Calculated properties

Q: What does DFT (r2SCAN) give for amorphous Ni54Ti27Hf19 (remark: a learned potential made the glass)?
A: The density is 9.21 g/cm3.

Q: What does r2SCAN+rVV10 give for amorphous silver-antimony-selenium (7 at.% Ag, 25 at.% Sb and 68 at.% Se) (remark: a learned potential made the glass)?
A: The density is 5.29 g/cm3.

Task: estimate the r2SCAN+rVV10 result for amorphous Si27.7Ge5.7O66.7 (remark: a learned potential made the glass).
Answer: density 2.572 g/cm3, modulus of elasticity in tension 66.213 GPa, average cation CN 4.015, average bond distance 1.643 angstrom and energy of formation from the elements -2.748 eV/atom

Q: What does DFT (r2SCAN) give for amorphous iron-hafnium-boron (57 at.% Fe, 18 at.% Hf and 25 at.% B) (remark: a learned potential made the glass)?
A: The density is 9.41 g/cm3.

Task: estimate the DFT (r2SCAN) result for amorphous iron-silicon-boron (80 at.% Fe, 6 at.% Si and 14 at.% B) (remark: a learned potential made the glass).
Answer: density 7.23 g/cm3

Q: What does DFT (r2SCAN) give for amorphous iron-cobalt-boron (44 at.% Fe, 24 at.% Co and 32 at.% B) (remark: a learned potential made the glass)?
A: The density is 7.43 g/cm3.

Task: estimate the r2SCAN+rVV10 result for amorphous In15.6Ga10.2Sn9Zn4.3O60.9 (remark: a learned potential made the glass).
Answer: density 6.364 g/cm3, modulus of elasticity in tension 109.125 GPa, average cation CN 5.327, average bond distance 2.064 angstrom and energy of formation from the elements -1.816 eV/atom

Q: What does r2SCAN+rVV10 give for amorphous Al28.6Zr9.5O61.9 (remark: a learned potential made the glass)?
A: The density is 3.845 g/cm3, the modulus of elasticity in tension is 145.230 GPa, the average cation CN is 4.996, the average bond distance is 1.909 angstrom and the energy of formation from the elements is -3.331 eV/atom.

Task: estimate the r2SCAN+rVV10 result for amorphous Hf30Si3.3O66.7 (remark: a learned potential made the glass).
Answer: density 8.672 g/cm3, modulus of elasticity in tension 148.324 GPa, average cation CN 6.060, average bond distance 2.070 angstrom and energy of formation from the elements -3.646 eV/atom

Task: estimate the r2SCAN+rVV10 result for amorphous Al94Mg6 oxynitride with 50% N (remark: a learned potential made the glass).
Answer: density 3.02 g/cm3

Task: estimate the r2SCAN+rVV10 result for amorphous Si23.2Zr9.5Sr6.6Mg2.1O26.9N31.6 (remark: a learned potential made the glass).
Answer: density 3.82 g/cm3

Q: What does r2SCAN+rVV10 give for amorphous Hf70Sr19Zr11 oxide (remark: a learned potential made the glass)?
A: The density is 7.83 g/cm3.

Task: estimate the r2SCAN+rVV10 result for amorphous Al61Ba34Si5 oxynitride with 49% N (remark: a learned potential made the glass).
Answer: density 4.136 g/cm3, modulus of elasticity in tension 84.533 GPa, average cation CN 4.916, average bond distance 2.304 angstrom and energy of formation from the elements -2.176 eV/atom

Q: What does r2SCAN+rVV10 give for amorphous Zn11.1Sn10.7Zr8.4Al8.1O61.6 (remark: a learned potential made the glass)?
A: The density is 5.39 g/cm3.

Q: What does DFT (r2SCAN) give for amorphous molybdenum-nickel-phosphorus (68 at.% Mo, 18 at.% Ni and 14 at.% P) (remark: a learned potential made the glass)?
A: The density is 9.25 g/cm3.

Q: What does r2SCAN+rVV10 give for amorphous Hf18.9Zr10.8Lu4.5Si3O44.6N18.2 (remark: a learned potential made the glass)?
A: The density is 7.97 g/cm3.